DFT results

crystal & method & remark & result \\
\hline
Ru(CH$_{3}$C(CH)C(CH$_{2}$)CH$_{3}$)(CO)$_{3}$(a) → Ru(CO)$_{3}$(a) + CH$_{3}$C(CH)C(CH$_{2}$)CH$_{3}$(a) on ruthenium (10$\bar{1}$1) & harmonic transition-state theory on RPBE//rev-vdW-DF2 & a ligand is bound by another atom than usual & log10 of the reverse reaction rate per site in s⁻¹ at unit coverages and 300 °C 8.6 \\
loss of a C atom from CH$_{2}$C* to the Al/Co-terminated CoAl(110) surface, leaving CH$_{2}$* + C* & harmonic transition-state theory on optB88-vdW//rev-vdW-DF2 & the same calculation in rev-vdW-DF2 missed its lab check on barriers; a lower minimum than the products' lies just after the saddle & log10 of the reverse reaction rate per site in s⁻¹ at unit coverages and 300 °C 2.0 \\
loss of one I atom from adsorbed AlH$_{2}$I to the Mo(110) surface, leaving AlH$_{2}$* and I* & harmonic transition-state theory on rev-vdW-DF2 & this method missed its lab check on barriers & log10 of the reverse reaction rate per site in s⁻¹ at unit coverages and 300 °C 9.9; common logarithm of the reaction probability per molecule striking the surface from the gas at 300 °C 0.0 \\
surface reaction NH$_{3}$* + Br* → NH$_{2}$* + HBr* on the Al-terminated Al$_{3}$Ti(110) surface & harmonic transition-state theory on optB88-vdW//rev-vdW-DF2 & the same calculation in rev-vdW-DF2 missed its lab check on barriers; a lower path, on which other bonds change too, may exist & log10 of the reverse reaction rate per site in s⁻¹ at unit coverages and 300 °C 8.7 \\